DFT results

With GGA-PBE, we obtain for Sb<sub>2</sub>TaReO<sub>8</sub> (space group I-4) (remark: doubtful) a DOS near E<sub>F</sub> (about ±0.4 eV) of 0.297 states/eV per atom.
With GGA-PBE, we obtain for Cr<sub>3</sub>GeO<sub>8</sub> (space group Pmmm) a DOS near E<sub>F</sub> (about ±0.4 eV) of 0.307 states/eV per atom, a spin polarisation of the electronic states near the Fermi level of 99.68 % and a maximum site-projected spin moment of 1.782 μ_B.
Calculations on Co<sub>3</sub>HfSi<sub>4</sub> (space group Pm) with LDA yield a DOS near E<sub>F</sub> (about ±0.4 eV) of 0.476 states/eV per atom.
Calculations on NiLiP (space group Pnma) with LDA yield a DOS near E<sub>F</sub> (about ±0.4 eV) of 0.401 states/eV per atom.
Calculations on Ni<sub>6</sub>PtFe (space group Cmcm) (+0.75% biaxial strain in the (010) plane) with rVV10 yield a DOS near E<sub>F</sub> (about ±0.4 eV) of 1.193 states/eV per atom, a spin polarisation of the electronic states near the Fermi level of -50.91 % and a maximum site-projected spin moment of 2.841 μ_B.
With GGA-PBEsol, we obtain for MoTaS<sub>4</sub> (space group C2/m) (remark: doubtful) a DOS near E<sub>F</sub> (about ±0.4 eV) of 0.428 states/eV per atom.
With revTPSS, we obtain for sigma-phase AlTa<sub>2</sub> a DOS near E<sub>F</sub> (about ±0.4 eV) of 0.626 states/eV per atom.
Calculations on Co<sub>7</sub>Fe<sub>9</sub> (space group Pm-3m) (-2.4% uniaxial strain along [110], other dimensions held) with GGA-PBE yield a DOS near E<sub>F</sub> (about ±0.4 eV) of 0.644 states/eV per atom, a spin polarisation of the electronic states near the Fermi level of -44.32 %, a maximum site-projected spin moment of 2.739 μ_B and a uniaxial tensile stress (negative in compression) of -8.986 GPa.
Calculations on D024 HfPd3 (space group P63/mmc) with LDA (VWN) yield a DOS near E<sub>F</sub> (about ±0.4 eV) of 0.154 states/eV per atom.
With GGA-PBE, we obtain for β-pyrochlore Os<sub>2</sub>CsO<sub>6</sub> (+2% uniaxial strain along [001]) a DOS near E<sub>F</sub> (about ±0.4 eV) of 0.657 states/eV per atom, a strain energy E<sub>s</sub> of 3.192 meV atom⁻¹ and a uniaxial tensile stress (negative in compression) of 3.559 GPa.
With r2SCAN+rVV10, we obtain for CuAl5 (space group R-3c) (remark: doubtful) a DOS near E<sub>F</sub> (about ±0.4 eV) of 0.418 states/eV per atom.
With LDA (VWN), we obtain for Ta4RuS8 (space group P-3m1) (-1.5% biaxial strain in the (0001) plane) a DOS near E<sub>F</sub> (about ±0.4 eV) of 0.524 states/eV per atom.
Calculations on Li6CoMnN4 (space group I222) (+1.5% biaxial strain in the (001) plane) with AM05 (remark: doubtful) yield a DOS near E<sub>F</sub> (about ±0.4 eV) of 0.406 states/eV per atom.
Calculations on W<sub>2</sub>ZnCuO<sub>8</sub> (space group P2) with LDA (remark: doubtful) yield a DOS near E<sub>F</sub> (about ±0.4 eV) of 0.325 states/eV per atom.
Calculations on Hf2SSe2Te (space group Cm) (-2.4% uniaxial strain along [001]) with LDA yield a DOS near E<sub>F</sub> (about ±0.4 eV) of 0.167 states/eV per atom.
Calculations on Ru<sub>2</sub>RbO<sub>6</sub> (space group Fd-3m) with RPBE yield a DOS near E<sub>F</sub> (about ±0.4 eV) of 0.740 states/eV per atom.
Calculations on Nb<sub>3</sub>HfO<sub>8</sub> (space group Pmmm) (+0.8% biaxial strain in the (001) plane) with GGA-PBE yield a DOS near E<sub>F</sub> (about ±0.4 eV) of 0.501 states/eV per atom, a strain energy E<sub>s</sub> of 2.866 meV atom⁻¹ and a mean biaxial stress (tension positive) of 3.897 GPa.
With revTPSS, we obtain for RuCo3Si8 (space group C2/m) a DOS near E<sub>F</sub> (about ±0.4 eV) of 0.395 states/eV per atom.
With GGA-PBEsol, we obtain for YSc3AlInP6 (space group Pmm2) a DOS near E<sub>F</sub> (about ±0.4 eV) of 0.183 states/eV per atom.
With GGA-PBE, we obtain for Ti<sub>7</sub>HfSi<sub>8</sub> (space group Cm) (-2.4% uniaxial strain along [010]) a DOS near E<sub>F</sub> (about ±0.4 eV) of 0.410 states/eV per atom.
With GGA-PBE, we obtain for Si<sub>3</sub>C (space group P3m1) (at 6 GPa) a DOS near E<sub>F</sub> (about ±0.4 eV) of 0.291 states/eV per atom.
Calculations on NbTaN<sub>2</sub> (space group P-6) (+1.5% biaxial strain in the (0001) plane) with GGA-PBEsol (remark: doubtful) yield a DOS near E<sub>F</sub> (about ±0.4 eV) of 0.132 states/eV per atom.
Calculations on Nb<sub>3</sub>HfSe<sub>5</sub>O<sub>3</sub> (space group Pmm2) with r²SCAN yield a DOS near E<sub>F</sub> (about ±0.4 eV) of 0.294 states/eV per atom.
Calculations on Cu<sub>5</sub>In<sub>3</sub>O<sub>4</sub> (space group Cm) (at 4.5 GPa) with SCAN (remark: doubtful) yield a DOS near E<sub>F</sub> (about ±0.4 eV) of 0.176 states/eV per atom.